At the rev-vdW-DF2 level, the band of the C-H stretch of CH2 bonded to C and N (the lower in wavenumber of 2 such; 3 modes per cell) at the reacting site after the step O-H* + Hf(NEt2)4 → O-Hf(NEt2)3* + HNEt2 on α-cristobalite SiO2(101) surface with 4.9 single silanol groups per nm² (1.6 nm² supercell) (remark: not checked against measurements; the product may have lower forms) shows an IR band intensity per simulation cell (electric field along the surface normal) of 78 km/mol.